Calculated properties

At the r2SCAN level, the (0001) surface of NiPt2O6 [P-31m] (ending in Ni over 3 O) shows a work function of 5.27 eV.

At the r2SCAN level, nickel carbide(0001) surface [R3̄c] (half a plane of C termination above 3 Ni) shows a work function of 5.42 eV.